Relaxed structures from a DFT study of interstitial C near the interface of nitrided SiO2 on the polar faces of 4H-SiC

They can include metastable forms and reference structures, such as a clean host or a free molecule. Learned potentials proposed many of the starting structures, and made any amorphous part.

A periodic cell (C167H6N26O124Si244, charge -1, net moment 1 μB), relaxed in HSE06:
567
Lattice="10.6704 11.089 0 -11.524 11.089 0 -0.4669 -0.38 26.8402" pbc="T T T"
C -3.529 11.778 0.562
C 7.569 11.808 0.586
C 3.296 7.295 0.652
C 0.206 7.94 0.67
C -9.499 13.146 0.717
C 1.612 13.154 0.745
C 2.858 18.383 0.714
C -0.225 19.035 0.701
C -0.973 2.933 0.842
C -4.762 6.521 0.773
C -1.382 14.02 0.822
C -5.157 17.551 0.795
C 1.219 5.057 0.875
N -2.722 8.786 0.912
N 8.357 8.799 0.927
N -5.691 9.567 0.896
N -0.546 10.97 0.924
N 10.539 10.972 0.932
N -6.515 12.463 0.945
C 0.793 16.15 0.897
N -1.85 5.828 1.043
N 5.409 9.731 1.041
N -8.648 10.252 0.968
N 2.457 10.269 0.979
N 4.576 12.517 0.975
N -4.412 14.672 0.981
N 6.67 14.712 1.01
N -7.326 15.368 0.978
N 3.766 15.393 1.013
N -2.259 16.907 1.022
Si 5.074 7.931 1.11
Si -6.072 7.858 1.307
Si 2.014 8.551 1.317
Si -1.044 9.283 1.304
Si -3.991 10.005 1.277
Si 7.098 10.051 1.319
Si -1.787 12.218 1.33
Si 9.301 12.227 1.348
Si -1.495 20.376 1.321
Si 0.767 3.336 1.438
Si 2.961 5.537 1.41
Si -3.049 7.079 1.426
Si -6.959 10.762 1.386
Si 4.136 10.819 1.442
Si -9.952 11.415 1.381
Si 1.159 11.416 1.392
Si -4.836 12.983 1.366
Si 6.255 13.009 1.386
Si -7.762 13.685 1.369
Si 3.332 13.702 1.404
Si -2.741 15.222 1.444
Si -5.663 15.866 1.416
Si -3.494 18.154 1.402
Si 1.56 19.643 1.351
Si -2.321 4.142 1.464
Si -0.152 6.252 1.477
Si 0.345 14.422 1.45
Si 5.416 15.877 1.47
Si 2.517 16.616 1.459
Si -0.586 17.339 1.491
C -6.105 7.779 3.22
C 4.989 7.815 3.179
C 1.995 8.504 3.225
C -0.969 9.24 3.219
C -3.968 10.032 3.203
C 7.145 10.048 3.237
C -1.841 12.225 3.231
C 9.261 12.228 3.247
C 1.565 19.592 3.247
C -1.397 20.333 3.233
C 0.751 3.341 3.305
C -2.264 4.094 3.328
C 2.89 5.578 3.286
C -0.115 6.294 3.329
C -3.12 7.062 3.299
C -6.956 10.737 3.27
C 4.121 10.773 3.315
C -9.945 11.474 3.268
C 1.147 11.478 3.278
C -4.814 12.947 3.256
C 6.285 12.956 3.274
C -7.811 13.685 3.265
C 3.279 13.699 3.297
C 0.319 14.428 3.316
C -2.691 15.179 3.311
C -5.665 15.924 3.294
C 5.429 15.926 3.332
C 2.453 16.664 3.323
C -0.547 17.382 3.34
C -3.543 18.151 3.287
Si 0.303 1.614 3.899
Si 2.462 3.847 3.909
Si -0.544 4.569 3.932
Si -3.539 5.335 3.941
Si 4.596 6.105 3.874
Si 1.601 6.797 3.903
Si -1.404 7.542 3.913
Si -4.399 8.303 3.875
Si 6.681 8.305 3.853
Si -7.39 9.011 3.878
Si 3.72 9.014 3.861
Si 0.728 9.74 3.877
Si -2.257 10.488 3.854
Si 8.843 10.492 3.877
Si -5.248 11.235 3.89
Si 5.847 11.239 3.907
Si -8.236 11.968 3.901
Si 2.848 11.979 3.932
Si -0.13 12.699 3.902
Si -3.118 13.446 3.897
Si 7.982 13.447 3.913
Si -6.097 14.194 3.895
Si 4.998 14.186 3.923
Si 2.023 14.93 3.937
Si -0.98 15.655 3.934
Si -3.971 16.427 3.919
Si 4.155 17.16 3.926
Si 1.16 17.884 3.926
Si -1.843 18.633 3.915
Si 0.293 20.833 3.886
C 0.303 1.615 5.79
C 2.45 3.844 5.796
C -0.546 4.576 5.811
C -3.54 5.331 5.819
C 4.583 6.074 5.781
C 1.59 6.799 5.798
C -1.409 7.542 5.8
C -4.403 8.288 5.782
C 6.696 8.29 5.775
C -7.387 9.009 5.784
C 3.707 9.015 5.782
C 0.727 9.741 5.779
C -2.261 10.483 5.761
C 8.842 10.487 5.778
C -5.248 11.231 5.79
C 5.849 11.236 5.806
C -8.233 11.969 5.794
C 2.855 11.978 5.819
C -0.13 12.703 5.792
C -3.113 13.444 5.79
C 7.986 13.446 5.803
C -6.092 14.19 5.787
C 5.004 14.19 5.81
C 2.017 14.933 5.818
C -0.977 15.663 5.813
C -3.967 16.419 5.804
C 4.153 17.159 5.811
C 1.159 17.887 5.813
C -1.837 18.633 5.803
C 0.301 20.831 5.784
Si 0.741 3.344 6.408
Si -2.261 4.09 6.412
Si 2.883 5.574 6.404
Si -0.123 6.311 6.408
Si -3.117 7.056 6.423
Si -6.103 7.79 6.424
Si 4.994 7.793 6.409
Si 2.011 8.52 6.421
Si -0.977 9.263 6.412
Si -3.968 10.004 6.408
Si 7.129 10.001 6.41
Si -6.956 10.735 6.414
Si 4.137 10.735 6.419
Si -9.941 11.465 6.4
Si 1.15 11.464 6.407
Si -1.837 12.203 6.396
Si 9.266 12.205 6.403
Si -4.819 12.956 6.413
Si 6.28 12.954 6.429
Si -7.795 13.698 6.406
Si 3.298 13.699 6.427
Si 0.306 14.43 6.416
Si -2.695 15.18 6.405
Si -5.675 15.924 6.409
Si 5.425 15.919 6.432
Si 2.447 16.66 6.425
Si -0.558 17.399 6.414
Si -3.55 18.146 6.415
Si 1.58 19.608 6.428
Si -1.406 20.351 6.418
C -1.406 1.11 8.281
C 0.738 3.343 8.291
C -2.269 4.095 8.285
C -5.249 4.827 8.32
C 2.88 5.569 8.288
C -0.132 6.315 8.287
C -3.115 7.05 8.316
C -6.104 7.782 8.316
C 4.992 7.783 8.308
C -9.091 8.516 8.326
C 2.005 8.516 8.323
C -0.978 9.265 8.308
C -3.97 9.999 8.303
C 7.127 9.999 8.307
C -6.958 10.731 8.312
C 4.138 10.732 8.319
C -9.939 11.458 8.281
C 1.154 11.457 8.287
C -1.836 12.196 8.276
C -4.819 12.956 8.305
C 6.28 12.957 8.318
C -7.79 13.698 8.287
C 3.307 13.7 8.303
C 0.308 14.43 8.298
C -2.698 15.182 8.279
C -5.677 15.917 8.304
C 2.452 16.657 8.303
C -0.56 17.402 8.291
C -3.543 18.138 8.312
C -1.403 20.353 8.312
Si -1.003 2.843 8.865
Si -3.964 3.598 8.939
Si 1.167 5.103 8.883
Si -1.826 5.81 8.931
Si -4.824 6.552 8.946
Si 6.271 6.552 8.937
Si 0.294 8.026 8.949
Si -2.683 8.777 8.938
Si 8.412 8.775 8.938
Si -5.676 9.5 8.944
Si 5.42 9.498 8.944
Si -11.64 10.987 8.934
Si -0.545 10.987 8.935
Si -3.539 11.723 8.93
Si 7.56 11.721 8.935
Si -6.527 12.461 8.932
Si 4.571 12.459 8.943
Si -9.487 13.173 8.881
Si 1.608 13.17 8.889
Si -1.434 13.931 8.863
Si -4.395 14.688 8.928
Si -7.379 15.423 8.939
Si 0.736 16.19 8.89
Si -2.258 16.898 8.929
Si -7.809 7.284 8.958
Si 3.29 7.284 8.95
Si -8.667 10.24 8.952
Si 2.429 10.239 8.955
Si 3.718 15.422 8.954
Si -0.135 19.114 8.952
C -1.012 2.839 10.713
C 1.167 5.112 10.746
C -9.478 13.159 10.742
C 1.619 13.158 10.749
C -1.44 13.926 10.712
C -3.958 3.601 10.833
C -1.824 5.804 10.834
C -4.821 6.548 10.842
C -2.681 8.782 10.831
C -5.683 9.486 10.843
C 5.413 9.486 10.846
C -11.633 10.995 10.838
C -0.536 10.995 10.84
C -3.536 11.725 10.826
C 7.562 11.725 10.832
C -6.532 12.458 10.827
C 4.566 12.458 10.838
C -4.386 14.69 10.823
C -7.377 15.422 10.849
C 0.739 16.2 10.751
C -2.252 16.892 10.831
C -5.249 17.637 10.835
C -3.109 19.871 10.832
C -7.817 7.273 10.864
C 3.28 7.273 10.859
C 0.28 8.02 10.859
C -8.674 10.232 10.862
C 2.423 10.231 10.867
C 3.721 15.421 10.861
C -0.148 19.108 10.86
Si 0.733 3.339 11.136
Si 0.305 14.426 11.139
Si -1.388 1.147 11.432
Si -2.23 4.067 11.436
Si -3.105 7.051 11.433
Si -3.977 10.002 11.447
Si 7.119 10.002 11.45
Si -1.816 12.236 11.432
Si -4.824 12.966 11.43
Si 6.274 12.965 11.439
Si -2.66 15.155 11.431
Si -3.535 18.139 11.429
Si -5.231 4.826 11.48
Si 2.845 5.544 11.484
Si -0.119 6.28 11.485
Si -6.111 7.754 11.492
Si 4.985 7.753 11.488
Si -9.114 8.498 11.482
Si 1.985 8.497 11.484
Si -0.978 9.283 11.473
Si -6.957 10.729 11.452
Si 4.139 10.728 11.46
Si -9.935 11.487 11.495
Si 1.163 11.486 11.502
Si -7.819 13.694 11.451
Si 3.277 13.692 11.461
Si -5.659 15.914 11.47
Si 2.417 16.633 11.489
Si -0.549 17.367 11.485
Si -1.407 20.372 11.471
C 0.734 3.331 12.859
C 0.306 14.419 12.862
C -1.37 1.173 13.331
C -3.097 7.062 13.298
C -3.987 10.01 13.331
C 7.108 10.011 13.336
C -6.961 10.712 13.34
C -1.798 12.261 13.331
C -4.84 12.975 13.299
C 6.257 12.976 13.308
C -3.526 18.149 13.294
C -2.193 4.051 13.354
C -5.191 4.834 13.395
C 2.824 5.503 13.423
C -0.128 6.253 13.44
C -6.13 7.722 13.414
C 4.968 7.721 13.411
C -9.132 8.486 13.367
C 1.967 8.484 13.37
C -0.984 9.314 13.383
C 4.136 10.712 13.351
C -7.837 13.704 13.358
C 3.26 13.703 13.37
C -2.622 15.138 13.35
C -5.618 15.921 13.384
C 2.396 16.592 13.425
C -0.557 17.341 13.438
C -1.414 20.403 13.381
C -9.935 11.507 13.482
C 1.164 11.507 13.491
Si 0.358 1.843 13.882
Si -2.691 2.359 13.922
Si 2.211 3.737 13.873
Si -0.373 4.384 13.889
Si -3.43 5.335 13.92
Si -7.416 8.985 13.922
Si 3.682 8.981 13.926
Si -2.294 10.555 13.938
Si 8.802 10.556 13.937
Si -5.268 11.25 13.928
Si 5.828 11.252 13.94
Si -0.07 12.931 13.886
Si -3.119 13.446 13.918
Si 1.781 14.826 13.878
Si -0.802 15.472 13.889
Si -3.86 16.421 13.914
Si 4.552 5.959 14.048
Si -1.418 7.586 13.956
Si -4.398 8.267 13.962
Si 6.698 8.265 13.961
Si -8.192 11.979 13.984
Si 2.907 11.979 14.002
Si -6.103 14.216 13.976
Si 4.994 14.218 13.987
Si -1.849 18.673 13.95
Si -6.548 5.961 14.054
Si 1.566 6.732 14.082
Si -10.382 9.745 14.061
Si 0.719 9.743 14.065
Si 1.137 17.823 14.075
C 0.736 3.3 15.172
C 0.305 14.39 15.175
H -4.382 8.267 15.442
H 6.713 8.261 15.442
O -3.131 5.461 15.531
O -7.619 8.946 15.544
O 3.485 8.935 15.549
O -3.565 16.543 15.526
O -2.708 2.188 15.561
O -2.548 10.737 15.572
O 8.55 10.738 15.571
O -7.888 12.057 15.604
O 3.214 12.06 15.625
O -3.14 13.274 15.558
O 4.551 5.665 15.687
N -1.587 7.784 15.669
N -5.224 11.495 15.669
N 5.874 11.502 15.683
N -6.147 14.187 15.737
N 4.946 14.191 15.747
O 4.115 16.756 15.694
N -2.021 18.866 15.664
N 0.74 9.426 15.81
N 0.303 20.518 15.807
N 1.631 6.793 15.863
N 1.203 17.888 15.853
Si -3.606 11.838 16.182
Si 7.495 11.841 16.185
H 0.722 3.271 16.26
Si -8.973 8.441 16.278
Si 2.13 8.434 16.286
Si -6.47 12.546 16.262
Si 4.631 12.555 16.286
H 0.289 14.362 16.262
Si -2.102 6.327 16.428
Si -2.534 17.408 16.422
O -0.735 5.448 16.698
Si -0.611 8.779 16.699
Si -6.511 15.573 16.723
Si 4.584 15.578 16.731
O -1.162 16.535 16.687
Si -1.048 19.863 16.692
Si 0.612 6.256 17.183
Si 0.185 17.346 17.167
O -4.967 5.168 17.696
O -2.874 6.773 17.746
O 0.031 7.682 17.721
O -5.407 16.253 17.708
O -3.303 17.845 17.743
O -0.397 18.77 17.712
O -8.518 8.434 17.806
O 2.579 8.432 17.815
O -1.289 9.705 17.837
O -3.617 11.938 17.761
O 7.494 11.938 17.764
O -7.606 14.996 17.814
O 3.505 15.011 17.844
O -1.749 20.772 17.829
O -6.64 12.572 17.87
O 4.484 12.603 17.902
Si -4.209 6.326 18.523
Si -4.648 17.424 18.52
O 1.15 5.65 18.612
O 0.738 16.741 18.59
O -5.13 7.644 18.717
O 5.963 7.662 18.686
Si -7.545 13.639 18.713
O 0.256 0.646 18.834
Si 3.583 13.667 18.761
O -0.137 11.753 18.861
O -9.034 13.057 18.926
O 2.105 13.062 18.977
Si -1.066 10.472 19.239
Si -1.523 21.545 19.226
Si -8.639 8.848 19.345
O -5.06 10.312 19.31
O 6.017 10.327 19.306
Si -3.898 11.448 19.265
Si 7.19 11.45 19.264
Si 2.463 8.841 19.358
O -9.044 10.411 19.375
O 2.07 10.408 19.389
Si -9.822 11.82 19.561
Si 1.308 11.822 19.594
Si -5.565 8.82 19.744
Si 5.534 8.823 19.735
O -2.519 10.818 19.775
O 8.555 10.798 19.785
O -3.637 5.749 19.909
O -4.082 16.888 19.927
Si 0.684 6.355 20.043
O -7.158 8.768 19.968
O 3.945 8.755 19.977
Si 0.256 17.447 20.013
O -0.954 6.184 20.134
O 1.427 7.819 20.084
O -4.111 12.789 20.131
O 7 12.799 20.125
O -1.376 17.25 20.089
O 0.997 18.912 20.071
O -6.894 13.8 20.164
O 4.21 13.871 20.226
O -0.364 9.829 20.59
O -0.808 20.904 20.57
Si -2.287 5.474 20.759
Si -2.719 16.592 20.751
O -2.147 3.847 20.88
O -2.649 14.964 20.894
O 6.225 8.442 21.13
O -4.899 8.447 21.158
O -10.117 11.959 21.16
O 1.018 11.954 21.193
Si -3.167 2.668 21.341
Si -3.654 13.768 21.349
O 1.184 5.649 21.417
O 0.762 16.748 21.388
Si -6.459 13.622 21.702
Si 4.727 13.689 21.744
Si -10.885 10.682 21.834
Si 0.229 10.687 21.866
O -5.051 14.406 21.881
O 6.143 14.465 21.883
O -2.569 6.096 22.21
O 7.665 10.301 22.219
O -3.476 10.386 22.164
O -6.122 12.102 22.17
O 5.074 12.158 22.16
O -2.899 17.26 22.199
O -2.476 1.765 22.496
Si 6.596 9.138 22.523
Si -4.483 9.185 22.515
O -2.922 12.9 22.506
O -7.701 14.094 22.601
O -0.557 0.046 22.793
O -9.818 9.925 22.789
O 1.27 9.932 22.845
O -0.997 11.165 22.779
O 3.598 14.189 22.766
Si 1.227 5.829 23.028
Si -2.558 11.403 23.009
Si 8.55 11.365 23.034
Si 0.878 16.839 22.994
O 5.319 9.801 23.24
O -5.759 9.788 23.289
O -3.755 8.127 23.442
Si -3.386 6.571 23.496
O 1.906 7.185 23.526
O 7.21 8.031 23.476
Si 4.878 11.318 23.532
O 1.425 15.417 23.494
Si -3.776 17.614 23.495
O 1.932 17.967 23.458
O 2.02 4.567 23.618
Si -6.239 11.296 23.569
O -4.982 16.558 23.64
O -4.726 5.685 23.684
O -0.228 5.888 23.717
O 3.31 11.36 23.814
O -0.493 17.176 23.764
O -7.79 11.266 23.943
Si 3.21 3.569 23.982
O 4.302 6.794 23.952
Si 2.768 14.726 24.033
Si -9.076 10.337 24.178
Si 2.123 10.338 24.174
Si 5.262 5.657 24.614
O -2.906 11.076 24.572
O 8.202 11.081 24.603
O -6.52 7.309 24.707
Si 3.015 7.475 24.681
O -7.066 15.343 24.733
Si -5.82 5.852 24.849
O -2.497 6.494 24.821
Si -8.117 7.496 24.806
O -5.368 11.946 24.788
O 5.721 11.915 24.797
O 3.752 15.764 24.785
O -2.855 17.601 24.804
O -8.578 9.017 24.934
O 2.838 9.075 24.869
O -8.98 13.571 24.97
Si -1.017 5.988 25.12
O -10.052 11.181 25.14
O 2.224 13.617 25.074
Si -1.375 17.112 25.12
O -0.106 2.119 25.234
O 1.177 11.179 25.184
O -0.455 13.197 25.24
O -2.854 2.339 25.383
O -3.219 13.426 25.364
Si -3.91 11.937 25.526
Si 7.171 11.923 25.548
O -1.513 15.526 25.479
O -1.179 4.434 25.558
Si 1.378 1.619 25.679
Si 1.032 12.709 25.708
Si -1.758 13.968 25.844
Si -1.397 2.874 25.87
O 2.603 6.714 26.075
O -0.314 7.098 26.118
O -0.717 18.215 26.15
O -5.005 5.859 26.235
C 5.657 6.404 26.208
O 5.071 7.629 26.231
O 2.114 17.782 26.152
H 0.784 4.682 26.626
H 0.372 15.774 26.649
